{"formula": "β-germanium nitride", "sg": "P6₃/m, hexagonal", "case": "[11̄00] axis strained uniaxially by +1%", "xc": "HSE06@PBE", "computed smallest direct gap [eV]": 3.575}